First-principles data

compound	case	method	remark	intrinsic E$_{c}$ from the steepest slope of the path (forward) [MV/cm]	intrinsic coercive field from the maximum slope of the switching path, backward [MV/cm]
polar orthorhombic ZrO$_{2}$ (space group Pca2_1) with 3.12% of the cations replaced by Al and 3.12% by V	unstressed, a single quasi-random Zr$_{30}$AlVO$_{64}$ supercell, uniform P reversal in which polar and spacer layers trade places	r2SCAN	the same calculation in r2SCAN+rVV10 missed its lab check; real films switch at far lower fields	6.0	6.1